Q: What does DD-PBE0 on HSE06 geometries give for a nearest-neighbor Ga(Si)–Cᵢ pair in diamond cubic silicon (charge 0, spin 1/2, about C2v symmetry, nucleus: Si with 1 C at 1.82 Å and 3 Si at 2.33 to 2.46 Å, 1.82 Å from the atom with the most spin, mean of 2 alike) (remark: the isotropic part lacks core polarization)?
A: The isotropic ²⁹Si hyperfine coupling a is 26.2 MHz and the axial ²⁹Si hyperfine coupling b (A∥ = a + 2b) is -0.29 MHz.